At the r2SCAN shifted to the HSE06 gap level, RbK2GdTa2O8 (space group P-3m1) shows a RI at 589 nm (polarization ⊥ c) of 1.76 and a refractive index along the c axis at 589 nm of 1.82.

At the r2SCAN+rVV10 level, C<sub>9</sub>H<sub>6</sub>O<sub>8</sub>Pb<sub>2</sub> (space group P-1) shows an elastic constant C<sub>11</sub> of 37.1 GPa, an elastic constant C<sub>12</sub> of 23.0 GPa, an elastic constant C<sub>13</sub> of 17.4 GPa, an elastic constant C<sub>22</sub> of 64.9 GPa, an elastic constant C<sub>23</sub> of 25.0 GPa and an elastic constant C<sub>33</sub> of 73.5 GPa.

At the r2SCAN level, YHfRu<sub>2</sub> (space group P4/mmm) shows a perceptual lightness L* of 75, an a* (CIELAB colour) of 2, a CIELAB b* (+ yellow, − blue) of 8 and a C* of 8.

According to r2SCAN+rVV10, C<sub>2</sub>H<sub>5</sub>KN<sub>3</sub>O<sub>3</sub>PS<sub>2</sub> (space group P-1) has an elastic constant C<sub>24</sub> of -1.0 GPa, an elastic constant C<sub>25</sub> of 1.4 GPa, an elastic constant C<sub>26</sub> of 6.4 GPa, an elastic constant C<sub>34</sub> of -0.3 GPa, an elastic constant C<sub>35</sub> of 8.7 GPa and an elastic constant C<sub>36</sub> of -2.2 GPa.

According to r2SCAN, HfZrCu<sub>2</sub> (space group P4/mmm) (remark: metallic, and in good metals electrons carry most of the heat) has a K/G of 2.90, a v<sub>l</sub> of 4.42 km/s, a transverse speed of sound of 2.15 km/s, a mean sound speed of 2.42 km/s, a θ<sub>Debye</sub> of 279 K and a minimum lattice thermal conductivity of 0.73 W/m-K.

According to r2SCAN with spin–orbit coupling, C<sub>8</sub>H<sub>16</sub>N<sub>2</sub>O<sub>6</sub>Zn (space group P2<sub>1</sub>/c) has a SOC-corrected r2SCAN band gap of 4.70 eV.

At the HSE06 level, CdMn<sub>2</sub>Cl<sub>6</sub> (space group C2/m) shows a theoretical direct band gap of 4.72 eV.

At the r2SCAN+rVV10 level, MnSbSe2Cl (space group C2/m) shows a zz component of the Sb electric-field-gradient tensor in its principal axis system of -16.7 ×10²¹ V/m², an EFG asymmetry (Sb) of 0.09, a magnitude of the Sb quadrupole coupling constant of 219 MHz, a maximum antimony nuclear quadrupole resonance (NQR) frequency of 65.5 MHz, a zz component of the Cl electric-field-gradient tensor in its principal axis system of -6.06 ×10²¹ V/m² and an EFG asymmetry (Cl) of 0.78.